Calculated properties

crystal; space group; system; method; result
tetragonal Pd5AlI2 (palladium aluminum iodide); I4/mmm; -; linear response in PBEsol; λ 0.19
triclinic NbNaBr2Cl6; P-1; -; optB86b-vdW; formation energy from the elements -1.25 eV/atom
orthorhombic Ta2O3Cl4; Pnma; -; DFT-HSE06; theoretical E_g 4.08 eV
spinel Rh2ZnO4; -; -; DFT-r2SCAN; formation energy from the elements -1.15 eV/atom
cubic TaRu3B (tantalum ruthenium boride); Pm-3m; -; anisotropic Eliashberg theory in PBEsol; superconducting transition temperature from anisotropic Eliashberg theory 0.0 K
tetragonal RhVO4 (rhodium vanadium oxide); I41md; -; r2SCAN+rVV10; formation energy from the elements -1.88 eV/atom
NaNbWO6; R3; -; DFT-r2SCAN; formation energy from the elements -2.54 eV/atom
Th2NbN3; Immm; -; r2SCAN+rVV10, from the optical spectrum; Drude plasma frequency 4.02 eV
RaAu; Cmcm; wavelength: 633, thickness: 10; DFT-PBEsol; "lowest principal plasma energy 3.60 eV; second-largest principal plasma energy ħω_p as a fraction of the largest 0.83; 633 nm reflectivity 50 %; plasmonic figure of merit −ε′/ε″ at 633 nm 0.24; L* 74; CIE a* -1"
tetragonal TiTa6W intermetallic; P4/mmm; -; r2SCAN+rVV10; theoretical E_g 0.00 eV
orthorhombic Y2ScIrC4 (yttrium scandium iridium carbide); Immm; -; DFT-r2SCAN; "D_calc 7.27 g/cm3; energy relative to competing phases 92 meV atom⁻¹; cohesive energy 6.73 eV/atom; N(E_F) 0.35 per eV per atom"
monoclinic Pb2CN2S; P21/m; -; DFT-r2SCAN; theoretical direct band gap 1.77 eV